Calculations on VIn2O5(001) surface (space group Cmcm) (15.4 Å slab) with PBEsol yield a work function Φ of 5.1 eV. Calculations on Al5Ni2PtCo2(110) surface (space group P4/mmm) (4.0 Å slab) with vdW-DF2 yield a work function Φ of 5.0 eV. Calculations on Al6Ag(101) surface (space group I4/mmm) (8.6 Å slab) with HSE06 yield a work function Φ of 3.9 eV. Calculations on a Cl_S center (2-fold site) in a sheet of Sn2S3 (ditin trisulfide) (1/18 substitution) with r²SCAN+D3(BJ) yield a work function Φ of 4.5 eV. With vdW-DF-cx, we obtain for a freestanding sheet of VHf2Se3Te3 (space group Cm) (2-layer slab) (remark: doubtful) a work function Φ of 5.3 eV. With HSE06, we obtain for the (100) surface of CeCoGe3 (space group I4mm) (4.3 Å film) a work function Φ of 4.5 eV. With HSE06+D3(BJ), we obtain for a sheet of Hf2TiSe2Te4 (space group C2/m) (1 layer) a work function Φ of 4.9 eV. Calculations on a (001) film of CoNi (about 8 Å thick ({10-11} on the underlying hexagonal axes), with Ir for the outermost Co) with r2SCAN yield a work function Φ of 5.3 eV. Calculations on IrCuLaGe2(100) surface (space group I-4m2) (8.3 Å slab) with r²SCAN+SOC yield a work function Φ of 3.7 eV. Calculations on the (001) surface of Ni8Sb (space group I4/mmm) (3.6 Å film) with PBEsol+SOC yield a work function Φ of 4.8 eV. Calculations on the (110) surface of Zr2NbIn (space group P4/mmm) (5.0 Å film) with r²SCAN+D3(BJ) yield a work function Φ of 4.2 eV. With BEEF-vdW, we obtain for Ti2As(001) surface (space group I4/mmm) (14.1 Å slab) a work function Φ of 3.4 eV. Calculations on the (10-10) surface of HfPt2O6 (space group P-31m) (13.5 Å film) with PBEsol yield a work function Φ of 5.8 eV. With HSE12s, we obtain for a freestanding sheet of MnPSe4 (space group C2/m) (2-layer slab) a work function Φ of 5.5 eV. With vdW-DF3-opt1, we obtain for the (10-11) surface of LaAl2C2 (space group P-3m1) (11.0 Å film) a work function Φ of 2.7 eV. With optPBE-vdW, we obtain for PdSrSi3(100) surface (space group I4mm) (10.7 Å slab) a work function Φ of 3.9 eV. With r2SCAN, we obtain for the (11-20) surface of RhSn (space group P63/mmc) (7.8 Å film) a work function Φ of 4.4 eV. With HSEsol, we obtain for a Te_Se center (next to 1 Nb and 2 Zr) in a sheet of NbZr2Se6 (1/18 substitution) a work function Φ of 5.2 eV. Calculations on Al2Zn2Pd3(0001) surface (space group R-3m) (13.6 Å slab) with mTASK yield a work function Φ of 3.9 eV. Calculations on a (100) film of Ni2AuZn (about 8 Å thick (on the ordered crystal's own axes), with Cu for the outermost Au) with HSE06 (remark: doubtful: the cells may be in different spin or electronic states, so their differences needn't come from the stated change) yield a work function Φ of 4.3 eV. Calculations on a slab model of the (010) surface of Pt2B (approximately 8 Å thick, with Pd on the outermost Pt sites) with r2SCAN yield a work function Φ of 4.4 eV. With LDA, we obtain for a (010) slab of InBi (indium monobismuthide) (space group Pmmn) (14.1 Å slab) a work function Φ of 4.1 eV. With r2SCAN, we obtain for a slab model of the (11-20) surface of WTaC2 (approximately 7 Å thick, with Ti on the outermost Ta sites) (remark: doubtful) a work function Φ of 4.2 eV. Calculations on Sb substituting for Ta in a sheet of TaSe2 (1 in 12) with PBEsol yield a work function Φ of 5.5 eV. With LDA, we obtain for Zn2La3(101) surface (space group I4/mmm) (11.0 Å slab) a work function Φ of 3.4 eV. Calculations on Bi2CuTi4(101) surface (space group I4/mcm) (6.5 Å slab) with LDA yield a work function Φ of 4.0 eV. Calculations on ZnCu3(10-10) surface (space group P6_3/mmc) (8.8 Å slab) with r2SCAN yield a work function Φ of 4.7 eV. With HSE06, we obtain for RhNb(001) surface (space group P2_1/m) (9.7 Å slab) a work function Φ of 4.2 eV. Calculations on the (010) surface of TiMo3 (space group Cmmm) (9.0 Å film) with r²SCAN+SOC yield a work function Φ of 4.6 eV. With PBEsol, we obtain for CrNb4N5(001) surface (space group I4/m) (8.6 Å slab) a work function Φ of 3.3 eV. Calculations on Ru3W(100) surface (space group I4/mmm) (5.7 Å slab) with PBEsol yield a work function Φ of 4.8 eV. With r2SCAN, we obtain for AlZnSc2(110) surface (space group P4/mmm) (9.3 Å slab) a work function Φ of 3.8 eV.